According to HISS, a Li-for-Zn substitution paired with a F-for-O substitution in InGaZnO4 (P2/m) (with its cations ordered, on the O site with 3 In + 1 Zn neighbours at a mean 2.12 Å, net spin 2 μB at charge +2 and 1 μB at charge +1) has a mass-weighted atomic displacement between the relaxed +2 and +1 charge states of 2.97 amu^½ Å and a max. atomic displacement, +2/+1 of 0.16 Å.
According to PBEsol ΔSCF on r2SCAN+rVV10 geometries, a surface Zn atom (bonded to 3 O, and to Cl of the adsorbate; 0.2 Å below the adsorbate-free surface's top heavy atom; one of 2 alike) beside reacted BCl3 (split into BCl2 (on O and Zn) and Cl (on Zn)) on bare wurtzite ZnO(10-10) (coverage 0.75 per nm²) (remark: its lab check passed, but had no case like this; its calibration, in a metal, may not carry over; other products may be lower) has a binding energy Eb of the zinc 2p3/2 level with respect to the vacuum level of the surface without adsorbates (calibrated to one measured line) of 1026.67 eV.
At the r2SCAN on r2SCAN+rVV10 geometries level, a freestanding ZrO2 membrane with (101) faces and 6 cation layers, derived from the tetragonal P42/nmc polymorph (indexed on a 3.6 × 3.6 × 5.2 Å cell, with 2 H2O taken up on each face, doped with 1 Al for Zr and 1 interstitial H per 45 Å² cell, dopants in the outermost cation layer) (remark: the same calculation in r2SCAN+rVV10 missed its lab check; the doped film is only metastable with the dopants in the middle) shows an Al segregation energy ΔE_seg (mid-film reference, negative when energetically preferred) of -1.427 eV per Al.
At the PBEsol ΔSCF on r2SCAN+rVV10 geometries level, a surface Ta atom (bonded to 5 N, and to N of the adsorbate; 0.6 Å below the adsorbate-free surface's top heavy atom) beside intact adsorbed pyrrole on clean, distorted cubic TaN(100) surface (coverage 0.65 per nm²) (remark: its lab check passed, but had no case like this; the thin slab distorts; the surface is metastable, as it has a lower form; the slab is probably too thin, so it may be 0.4 eV off) shows a Ta 4f7/2 binding energy shift relative to the substrate peak of -0.20 eV.
According to r2SCAN+rVV10//rev-vdW-DF2, AlH3(N(CH3)3) adsorbed on Al-terminated Al3Ta(110) precovered with 5.7 I per nm² (1.4 nm² cell) (remark: the same calculation in rev-vdW-DF2 missed its lab check on clean surfaces; the layer rearranges into a higher form than its reference, and a lower one may exist; an adsorbed state may be short-lived; it binds differently on the clean surface) has a ΔE_ads relative to the clean surface (positive = weaker adsorption) of 0.06 eV.
According to optB88-vdW on rev-vdW-DF2 geometries, an ordered monolayer of the carboxylic acid C13H26O2 (R-COOH → RCOO* + ½ H2, R = dodecyl) on clean TiC(100) (remark: not checked against measurements; a small difference, which magnifies errors) has an incremental reaction energy per added molecule (3.57 → 4.29 nm⁻², negative if exothermic) of -2.7 eV and an incremental reaction energy per added molecule (4.29 → 5.36 nm⁻², negative if exothermic) of -2.1 eV.
At the transition-state theory with Eckart tunneling on ωB97M-V//ωB97X-D3(BJ) level, the gas-phase formation of SiCl4 and CH4 from SiCl3CH3 and HCl by protonolysis (remark: this method missed its lab check on rates) shows a log10 P_rxn (per collision, T = 100 °C, high-pressure limit) of -34.4, a log10 P_rxn (per collision, T = 200 °C, high-pressure limit) of -28.1, a log10 P_rxn (per collision, T = 300 °C, high-pressure limit) of -23.9 and a log10 P_rxn (per collision, T = 400 °C, high-pressure limit) of -21.0.
At the HSE06+D3(BJ)//r2SCAN+rVV10 level, a cluster of 6 bismuth atoms on an octahedrally coordinated (1T) SnS2 monolayer (lowest form found, unreacted with the surface) (remark: the same calculation in r2SCAN+rVV10 missed its lab check) shows an average binding energy per atom of the supported cluster, free-atom reference (positive = bound) of 2.34 eV and a fragmentation energy into adsorbed clusters of 4 and 2 atoms of 1.75 eV.
At the rev-vdW-DF2 level, the reaction HCOOH* → HCOO* + H* on Ru(0001) precovered with 9.8 O per nm² (1.02 nm² cell) (remark: not checked against measurements) shows an energy of reaction with all species adsorbed separately of -0.35 eV.
At the DFT-r2SCAN level, As on Ga's site in beta-Ga2O3 (C2/m) (on the Ga site with 4 O neighbours at a mean 1.84 Å, net spin 0 μB at charge +2 and 1 μB at charge +1) (remark: one charge is never the lowest (negative U)) shows a mass-weighted atomic displacement between the relaxed +2 and +1 charge states of 2.96 amu^½ Å and a max. atomic displacement, +2/+1 of 0.32 Å.
At the transition-state theory on r2SCAN+rVV10 level, the etch step *PH + HCl(g) → Cl (on 2 In) + *PH-H (HCl splitting its H-Cl bond) on P-dimer-terminated InP(100)-(2×2) with one H per dimer (1.39 nm² cell) (remark: not checked against measurements) shows a lg(r/s⁻¹) per free surface site at 25 °C, starting from the gas at a pressure of 1 Torr of -0.1, a lg(r/s⁻¹) per free surface site at 250 °C, starting from the gas at a pressure of 1 Torr of 1.2, a lg(r/s⁻¹) per free surface site at 600 °C, starting from the gas at a pressure of 1 Torr of 2.1, a base-10 logarithm of the forward rate constant in s⁻¹ at 25 °C, with the adsorbed state as the initial state of 2.8, a base-10 logarithm of the forward rate constant in s⁻¹ at 250 °C, with the adsorbed state as the initial state of 6.9 and a base-10 logarithm of the forward rate constant in s⁻¹ at 600 °C, with the adsorbed state as the initial state of 9.1.
At the r2SCAN+rVV10 level, the reaction Sn-O-H* + Ti(OMe)4 → Sn-O-Ti(OMe)3* + MeOH (next cycle's ligand exchange; following O-H* + SnCl4 → O-SnCl3* + HCl and then O-SnCl3* + H2O → O-SnCl2(OH)* + HCl and then O-SnCl2(OH)* + H2O → O-SnCl(OH)2* + HCl and then O-SnCl(OH)2* + H2O → O-Sn(OH)3* + HCl; the grafted Sn is bonded to one O and one OH of the surface) on low-cristobalite SiO2(101) carrying 4.9 single (Q³) SiOH groups per 100 Å² (1.63 nm² cell) (remark: other bonds change too; the starting surface has a lower form) shows a d(Ti–O) of the new bond in the product of 1.80 Å.
At the DFT-HSE06 level, a W-for-Hf substitution paired with an Al-for-Hf substitution in HfZrO4 (Pc) (polar orthorhombic phase, Hf and Zr in alternate (001) planes, charge 0, spin 1/2, about C1 symmetry, nucleus: Zr with 7 O at 2.06 to 2.27 Å, 3.39 Å from the atom with the most spin) (remark: hardly checked against measurements for such a metal; the isotropic part is numerically unsure by about 3 MHz; the isotropic part lacks core polarization) shows a smallest-magnitude principal value of the ⁹¹Zr hyperfine tensor of -6.94 MHz, a ⁹¹Zr hyperfine interaction tensor eigenvalue of second-largest magnitude of -7.81 MHz and a largest-magnitude principal value of the ⁹¹Zr hyperfine tensor of -9.62 MHz.
At the r2SCAN+rVV10//rev-vdW-DF2 level, MoCl5 adsorbed on Si-terminated Mo3Si(110) precovered with 3.0 N(CH3)2 per nm² (1.35 nm² cell) (remark: the same calculation in rev-vdW-DF2 missed its lab check on clean surfaces; the layer rearranges into a higher form than its reference, and a lower one may exist; it may split as it lands) shows a ΔE_ads relative to the clean surface (positive = weaker adsorption) of 0.45 eV.
According to CCSD(T)//ωB97X-D3(BJ), the gas-phase formation of W(NH2)2Br3 and HBr from W(NH2)Br4 and NH3 by protonolysis (remark: the same calculation in ωB97M-V missed its lab check on transition metals' reaction enthalpies; strong spin-orbit coupling is left out) has a H(products) − H(reactants) at 298 K of 11.4 kJ/mol.
At the PBEsol on HSE06 geometries level, an As-for-N substitution paired with an As-for-N substitution in hexagonal GaN (charge +1, spin 1/2, about Cs symmetry, nucleus: Ga with 2 N at 1.87 Å and 2 As at 2.29 Å, 2.29 Å from the atom with the most spin) (remark: the isotropic part lacks core polarization) shows a Fermi contact term for ⁶⁹Ga of -21.1 MHz and a b(⁶⁹Ga) (axial hf term, A∥ = a + 2b) of 24.8 MHz.
According to PBE0-D3(BJ)//ωB97X-D3(BJ), the gas-phase dissociative ionization e⁻ + Se(NEt2)(OH) → Se(NEt2) + OH⁺ + 2 e⁻ (remark: not checked against measurements) has a thermochemical threshold Eth(0 K) of 15.43 eV.
According to r2SCAN-D4/SMD//B3LYP-D4, Si–Si bond breaking by F⁻ attack on Si(SiH3)(OH)2-SiH3 in water (cluster model for Si) (2 further explicit waters, etchant at 1 mol/L, associative path) (remark: this method missed its lab check) has a Gibbs free energy of the reactant complex relative to the separated reactants at 25 °C of -7.3 kJ/mol, a relative Gibbs energy of TS1 (Si-F formation, 25 °C, separated reactants taken as zero) of 27.7 kJ/mol, a ΔG of the first intermediate (adduct) vs. separated reactants at 25 °C of 12.8 kJ/mol, a G(TS2) − G(separated reactants) for the Si–Si bond-breaking step at 25 °C of 25.2 kJ/mol, a Gibbs free energy of the second intermediate (bond cleaved, new group on the central atom) relative to the separated reactants at 25 °C of 2.5 kJ/mol and a free energy of the third activated complex (H transfer) relative to the sum of the individual reactant free energies at 25 °C of -2.2 kJ/mol.
At the PBEsol ΔSCF on r2SCAN geometries level, Si at a substitutional site paired with In at a substitutional site in diamond-cubic Ge (Fd-3m) (at the measured lattice, charge -1, atom: Ge with 3 Ge at 2.43 Å and 1 In at 2.56 Å, 2.6 Å from the defect) (remark: such values missed their lab check; one k-point can split like atoms by about 0.3 eV; less sure, as charge may have moved towards the hole) shows a binding-energy shift of the Ge 2p photoemission peak from its position in the defect-free material of -0.55 eV.
According to DFT-PBEsol, amorphous Ru48Al12N40 (melt-quenched) (remark: some light atoms bonded to each other; not fully relaxed; a learned potential made the glass) has a min. Al–Al NN distance of 2.54 Å, a smallest distance between aluminum and nitrogen atoms of 1.80 Å, a smallest distance between aluminum and ruthenium atoms of 2.41 Å, a min. N–N NN distance of 1.14 Å, a smallest distance between nitrogen and ruthenium atoms of 1.80 Å and a min. Ru–Ru NN distance of 2.38 Å.
At the r2SCAN ΔSCF on r2SCAN+rVV10 geometries level, a surface Hf atom (bonded to 6 O, and to N of the adsorbate; 1.1 Å below the adsorbate-free surface's top heavy atom) beside intact adsorbed NF3 on clean m-HfO2(-111) (coverage 0.76 per nm²) (remark: its lab check passed, but had no case like this; its calibration, in a metal, may not carry over; at best metastable, as a reacted form is lower; less sure for a transition metal in a compound) shows a binding energy Eb of the hafnium 4f7/2 level with respect to the vacuum level of the surface without adsorbates (calibrated to one measured line) of 21.83 eV.
At the RPBE//rev-vdW-DF2 level, the transfer of one hydrogen atom from Si3H8* to the surface, leaving SiH3SiHSiH3*, on NiSi(111) (Ni/Si-terminated, 2.6 preadsorbed PF3/nm²) (1.16 nm² cell) shows a reverse activation energy relative to the separately adsorbed products of 1.60 eV.
At the r2SCAN ΔSCF on r2SCAN+rVV10 geometries level, a Zr atom (in C7H11NZr; bonded to N and 5 C, and to 3 O of the surface) of the adsorbed product of the step O-H* + O-Zr(C5H5)(NMe2)2* → (O)2Zr(C5H5)(NMe2)* + HNMe2 (earlier: ZrCp(NMe2)3 binds at O-H and loses NMe2 as HNMe2) on hydroxylated α-Al2O3(0001), with 15.3 bridging OH per nm² (coverage 0.73 per nm²) (remark: not checked against measurements; the product may have lower forms; less sure for a transition metal in a compound) shows a Zr 3d5/2 core-level binding-energy shift relative to Zr bonded to 3 N and 5 C in gaseous ZrCp(NMe2)3 of 0.03 eV, an initial-state part of the Zr 3d5/2 shift (relative to Zr bonded to 3 N and 5 C in gaseous ZrCp(NMe2)3) of 0.53 eV and a final-state (screening) part of the Zr 3d5/2 shift (relative to Zr bonded to 3 N and 5 C in gaseous ZrCp(NMe2)3) of -0.50 eV.
According to rev-vdW-DF2//r2SCAN+rVV10, the reaction N-H* + Co(iPr-amd)2 → N-Co(iPr-amd)* + HiPr-amd (first ligand exchange; iPr-amd = N,N'-diisopropylacetamidinato) on β-Si3N4(0001) with mixed NH2 (6.0 per nm²) and NH (6.0 per nm²) termination (1.50 nm² cell) (remark: not checked against measurements; a structure isn't fully relaxed) has an energy of adsorption before reaction, with negative values for bound states of -0.83 eV, an E_rxn (separated products vs. separated reactants) of 0.60 eV, a best-site reaction energy including product desorption, from separated reactants to separated products (best of the sites found) of 0.21 eV and a reaction energy excluding product desorption (separated reactants to adsorbed products) of -0.23 eV.
According to RPBE//rev-vdW-DF2, the reaction Si2H6* → 2 SiH3* on Mo(110) precovered with 3.6 Br per nm² (1.12 nm² cell) (remark: not checked against measurements; an adsorbate has partly split; it may split as it lands; an adsorbed state may be short-lived) has an energy of reaction with all species adsorbed separately of -0.36 eV.
At the RPBE level, a single Co atom adsorbed on Ti(0001) at a biaxial strain of −1.5% (remark: the same calculation in r2SCAN+rVV10 missed its lab check on metal adatoms; functionals disagree on its spin) shows an adatom adsorption energy, E_ads = E(slab+atom) − E(slab) − E(atom) of -4.351 eV.
At the DFT-HSE06 level, a Si vacancy near the SiO2/relaxed Si0.5Ge0.5(001) interface (4.9 Å into the Si0.5Ge0.5 from interface 2, at a site bonded to 2 Ge + 2 Si) (remark: one site in one model; the defect moves or rebonds away from this site; its rebonding leaves an atom further out short of a bond; this method missed its lab check; includes rebonding) shows a ΔQ between the relaxed geometries of charge states 0 and -2 of 19.2 amu^½ Å.
At the LC-ωPBE-D3(BJ)/SMD//B3LYP-D4 with no outer waters level, [V(H2O)6]³⁺(aq) + NO3⁻(aq) ⇌ [V(NO3)(H2O)5]²⁺(aq) + H2O (ligand, in any protonation state: nitrate) (remark: the same calculation in ωB97M-V/SMD missed its lab check; the method's mean absolute error on like measurements is 10.4 log units) shows a decadic logarithm of the complexation constant at 25 °C of 3.3.
At the DD-PBE0 on HSE06 geometries level, a vacancy on the As sublattice paired with a Be-for-Ga substitution in ZB GaAs (charge -1, spin 1/2, about Cs symmetry, nucleus: Ga with 3 As at 2.51 to 2.64 Å and 1 Ga at 2.85 Å, 3.55 Å from the atom with the most spin, mean of 2 alike) (remark: this charge is never the stable one; the isotropic part lacks core polarization) shows a Fermi contact term for ⁶⁹Ga of 217 MHz and a b(⁶⁹Ga) (axial hf term, A∥ = a + 2b) of 7.40 MHz.
According to LAK on r2SCAN geometries, an O atom (bonded to 4 Zn; 3.78 Å from the defect) (the lower in coupling of 2 such) at interstitial H (charge -1; as a hydroxyl; nearest metals Zn at 2.3 Å, Zn at 2.4 Å, Zn at 2.6 Å, Ga at 2.6 Å and Zn at 2.6 Å) in amorphous oxide of Ga and Zn in the atomic ratio 1:5 (remark: such values missed their lab check; a learned potential made the glass; metals trap two of the electrons, and in HSE06 such forms are almost never as stable as charge +1; includes a lasting rearrangement of the glass) has a ¹⁷O C_Q of -0.89 MHz.
At the HSE06 on r2SCAN geometries level, a Ga atom (bonded to 4 O; 3.97 Å from the defect) at an O vacancy holding one H (charge +1; as H on metal; the missing O was bonded to 1 In and 2 Ga; nearest metals Ga at 1.9 Å, In at 2.1 Å, Ga at 2.4 Å, Zn at 2.8 Å and In at 3.6 Å) in amorphous In-Ga-Zn oxide (In:Ga:Zn = 1:2:1) (remark: such values missed their lab check; a learned potential made the glass) shows a gallium-71 quadrupolar coupling C_Q of -17.9 MHz.
According to DFT-r2SCAN, near-interface C adatom dangling bond over second-layer C, 3 × Si back bonds, SiO2 on polar 4H-SiC (0.5 Å into the amorphous SiO2 from interface 1, the Si face, (0001), of 4H-SiC against SiO2, total charge 0, reaction: among the atoms of C• + H2O, a step that breaks Si-C and O-H and forms C-H) (remark: one path at one site in one model; the start is hardly a minimum; not checked against measurements) has a relative energy of the initial state (zero: separated neutral dangling bond and H2O gas molecule) of -0.05 eV.